| Compound | Case | Method | Remark | γ<sub>DW</sub> (shear, Frenkel-Kontorova) [eV/nm] | Tensile domain wall energy γ<sub>DW</sub> from the Frenkel-Kontorova model [eV/nm] | Tensile domain wall width (Frenkel-Kontorova model) [nm] |
|---|---|---|---|---|---|---|
| a parallel bilayer of GaS sliding from AbbA BccB to AbbA CaaC stacking | at -2% biaxial strain, sites lettered from the bottom, anions in capitals | optB86b-vdW | not checked against measurements | 0.687 | 1.132 | 7.51 |
| antiparallel-stacked MgI<sub>2</sub> bilayer (interlayer sliding, AbC AcB → AbC BaC) | sites labeled bottom to top, uppercase for anions and lowercase for cations | rev-vdW-DF2 | not checked against measurements; sensitive to the choice of valence shells | 0.435 | 0.715 | 5.33 |